Computed values

With scalar-relativistic LDA, we obtain for a pair of neutral O and F atoms in vacuum (lowest electronic state found, relative to the separate atoms) (remark: not checked against measurements; the basis may hold a barely bound electron too tightly) a V(r = 0.7 Å) of 45.22 eV.